Calculated properties

At the HSE06 level, substitutional P on the S site (site 5 of 5) in HgZn5S5Se (P3m1) (on 1 of 20 sublattice sites) (remark: doubtful: it includes the strain energy of another functional's geometry) shows a substitution energy E_sub of 2.87 eV.
At the PBEsol level, a neutral Sb vacancy (site 1 of 4) in In5Al2Sb7 (Imm2) (28-atom supercell, referenced to the pure elements) shows a formation energy E_f of 2.35 eV.
According to HSEsol+SOC, a TiIn2(100) slab (Cmmm) (slab thickness = 8.5 Å) has a density of states within about 0.2 eV of the Fermi energy of 0.461 states/eV per atom.
At the r²SCAN level, substitutional Ir on the Ru site in RuCo2NiAl4 (C2) (on 1 of 4 sublattice sites) (remark: doubtful: the cells may be in different spin or electronic states, so their differences needn't come from the stated change) shows a mean distance between the dopant and its 14 nearest neighbours of 2.684 angstrom and an atomic volume change ΔΩ/Ω0 of -0.107 %.
According to r²SCAN, substitutional Al on the Si site in Li2SiO3 (Cmc2_1) (on 1 of 6 sublattice sites) has a substitution energy E_sub of 2.60 eV.
According to OFR2, substitutional Rh on the Ni site in L12 Ni3Si (on 1 of 24 sublattice sites) has a density of states within about 0.4 eV of the Fermi energy of 0.675 states/eV per atom.
At the r²SCAN level, an Y3ScIn4(110) slab (P4/mmm) (slab thickness = 7.7 Å) shows a surface energy per unit area of 0.96 J/m^2.
At the r²SCAN+rVV10 level, substitutional Cu on the Co site in CoNb3S6 (P6_322) (on 1 of 4 sublattice sites) shows a density of states within about 0.4 eV of the Fermi energy of 0.421 states/eV per atom.
At the PBEsol level, P substituting for O (site 5 of 6) in Bi2Ti4O11 (P-1) (1 in 22) (remark: doubtful) shows a calculated largest gap near EF of 0.870 eV. Experimentally, undoped Bi2Ti4O11 (monoclinic, C2/c) has an optical gap of 3.24 eV (powder, UV-Vis diffuse reflectance).
At the PBEsol level, a (110) film of Ca5Zn4Ge (about 10 Å thick (on the ordered crystal's own axes), with Mg for the outermost Ca) shows a density of states within about 0.2 eV of the Fermi energy of 0.534 states/eV per atom.
According to r²SCAN, PtIn2 (Fm-3m) has a unit-cell edge length a of 6.411 angstrom. When PtIn2 (Fm-3m) is measured, a = 6.366 Å (cubic).
At the GAM level, a MgCd2Te3(110) slab (Cmc2_1) (slab thickness = 9.0 Å) shows an E_vac − E_CBM of 3.54 eV.
At the r²SCAN level, CsCrTe2 (R-3m) shows a ΔEf of -0.79 eV per atom.
At the r²SCAN level, substitutional Pb on the P site (site 4 of 5) in ordered NbAs0.125P0.875 (Amm2) (on 1 of 14 sublattice sites) shows a substitution energy E_sub of 4.44 eV.
At the r²SCAN level, a TiVMoCo(110) slab (P4mm) (slab thickness = 6.4 Å) shows an E_vac − EF of 4.45 eV.
At the WC level, a Ti4MoNi(110) slab (P4/mmm) (slab thickness = 6.6 Å) shows an E_vac − EF of 3.90 eV.
According to r²SCAN, a SnSi3CGe3(11-20) slab (R3m) (slab thickness = 5.7 Å) has an E_vac − EF of 5.07 eV.
At the r²SCAN level, the (010) surface of Y2IrNi (P21/m) (6.1 Å film) shows an E_vac − EF of 3.49 eV.
According to r²SCAN, a Ti2Pt2InBi(110) slab (I-42d) (slab thickness = 8.8 Å) has a mean nearest-neighbor separation of 2.604 angstrom, a distance between the top and bottom atomic planes of the slab of 7.399 angstrom and a shortest nearest-neighbor distance of 2.492 angstrom.
At the PBEsol level, ordered Si4Sn1.5Ge1.5C (C2) shows an average volume per atom of 19.7 Å3/atom.
According to LDA, substitutional Al on the Pb site in CaPb4S5 (I4/m) (on 1 of 12 sublattice sites) has a substitution energy E_sub of 0.00 eV.
At the HSEsol level, a BaSrCdAs2(100) slab (Cmc2_1) (slab thickness = 9.0 Å) shows a calculated smallest direct gap of 1.065 eV.
At the TASK level, MgZn2SSe2 (I-4m2) shows a calculated largest gap near EF of 3.628 eV and a calculated E_LUMO − E_HOMO of 3.628 eV.
At the OFR2 level, FeCo2Si2 (Pmma) (remark: doubtful: it includes the strain energy of another functional's geometry) shows a ΔEf of -0.38 eV per atom.